{"compound": "SbSe", "space_group": "Imm2", "system": "-4.5% biaxial strain in the (010) plane, other dimensions held", "method": "HSE06+D3(BJ)", "remark": "doubtful: the k-mesh, or the interpolation on it, may be too coarse", "mean density of states in a window of roughly ±0.2 eV centred on EF [states/eV per atom]": 0.047}
{"compound": "L12 TiCo3", "system": "-3% biaxial strain in the (110) plane", "method": "MVS", "remark": "doubtful", "magnetization M [μB/atom]": 0.69}
{"compound": "Zr4B2SbS", "space_group": "P-6m2", "method": "HISS", "theoretical energy gap [eV]": 0.00}
{"compound": "LaSm3N4", "space_group": "Pm-3m", "system": "-3.6% uniaxial strain along [110], other dimensions held", "method": "hybrid DFT (HSE06)", "magnetization M [μB/atom]": 1.88}
{"compound": "AgC4N3", "space_group": "Ima2", "method": "B1WC", "theoretical energy gap [eV]": 4.64}
{"compound": "DyNiSb", "space_group": "F-43m", "method": "WC", "mean density of states in a window of roughly ±0.2 eV centred on EF [states/eV per atom]": 2.720, "⟨vF⟩ [10⁵ m/s]": 0.409, "spin polarization P close to the Fermi level [%]": -95.40, "largest single-site spin moment (m_max) [μ_B]": 4.790}
{"compound": "demicheleite-(Br) (BiSBr)", "method": "r2SCAN+D4", "remark": "doubtful", "direction-averaged hole mass mh (harmonic mean) [m0]": 0.967}
{"compound": "Pd5Ag2Te", "space_group": "I4mm", "system": "+1.2% uniaxial strain along [001]", "method": "DFT (r2SCAN)", "avg. transverse strain εT [%]": -0.553}
{"compound": "L12 AuCu3", "system": "+3.6% shear strain between [001] and [110]", "method": "DFT-PBEsol", "mean density of states in a window of roughly ±0.2 eV centred on EF [states/eV per atom]": 0.290, "⟨vF⟩ [10⁵ m/s]": 8.550, "strain-induced change in total energy [meV per atom]": 3.263, "shear component of the stress tensor [GPa]": 2.639}
{"compound": "TiTa2NiAl8", "space_group": "Fmmm", "system": "Fmmm order with 100% unlike pairs", "method": "GAM", "mean density of states in a window of roughly ±0.4 eV centred on EF [states/eV per atom]": 0.443}
{"compound": "TaCo2", "space_group": "C2/m", "method": "EAM (force field)", "bulk elastic modulus [GPa]": 212}
{"compound": "CdGeI4", "space_group": "C2/m", "system": "at 4 GPa", "method": "r2SCAN+rVV10", "volume [Å3/atom]": 31.3}
{"compound": "CsCoS2", "space_group": "Immm", "method": "DFT (r2SCAN)", "magnetization M [μB/atom]": 0.93}
{"compound": "ordered AlP0.5As0.5", "space_group": "P-4m2", "method": "LAK", "volume [Å3/atom]": 22.1}
{"compound": "BiOI", "system": "sheet, +1.5% biaxial strain in its plane", "method": "DFT (r2SCAN)", "theoretical Eg^dir [eV]": 2.120}
{"compound": "Cd2NF", "space_group": "Fd-3m", "method": "DFT (r2SCAN)", "density [g/cm³]": 7.339, "mean nearest-neighbour (NN) spacing [Å]": 2.388, "unit-cell parameter a [Å]": 9.773, "mean distance between the cadmium site and the 6 closest atoms [Å]": 2.449}
{"compound": "Ge", "space_group": "C2/m", "method": "DFT (r2SCAN)", "mean distance between the germanium site and the 4 closest atoms [Å]": 2.462}
{"compound": "Y2O2Te", "space_group": "I4/mmm", "system": "+1% biaxial strain in the (110) plane", "method": "hybrid DFT (HSE06)", "theoretical energy gap [eV]": 1.63}
{"compound": "NiCuPt", "space_group": "Imma", "system": "at 4.5 GPa", "method": "DFT (LDA)", "magnetization M [μB/atom]": 0.16}
{"compound": "Ti2Si2MoC5", "space_group": "P3m1", "system": "P3m1 order with 12% unlike pairs", "method": "revTPSS", "mean density of states in a window of roughly ±0.4 eV centred on EF [states/eV per atom]": 0.320}
{"compound": "MnPd2In", "space_group": "I4/mmm", "method": "DFT-PBEsol", "magnetization M [μB/atom]": 1.03}
{"compound": "NbV2Se4Te2", "space_group": "P3m1", "method": "rev-vdW-DF2", "magnetization M [μB/atom]": 0.26}
{"compound": "Sr2IrH5", "space_group": "I4mm", "method": "DFT (r2SCAN)", "volume [Å3/atom]": 13.9}
{"compound": "ordered Ba0.5Sr0.5Te", "space_group": "P4/mmm", "method": "DFT (r2SCAN)", "volume [Å3/atom]": 41.1}